GaAl₃P₄ (P-43m), point defect Re_{Ga}, ordered alloy | DD-RSH-CAM | nearest-neighbor Re-P distance (charge state +2) 2.31 Å | Re displacement from the ideal lattice site, charge state +2 0.02 Å | nearest-neighbor Re-P distance (charge state +1) 2.31 Å | Re displacement from the ideal lattice site, charge state +1 0.01 Å | nearest-neighbor Re-P distance (charge state 0) 2.31 Å | Re displacement from the ideal lattice site, charge state 0 0.00 Å